Formula; Space group; Theory; Result
Zr6RhPt; No. 148; r²SCAN; "DOS at E_F with SOC 1.11 per eV per atom; atomisation energy per atom including spin-orbit effects 5.96 eV per atom"
Ta2RhSe6; No. 12; r2SCAN+rVV10; DOS at E_F with SOC 0.30 per eV per atom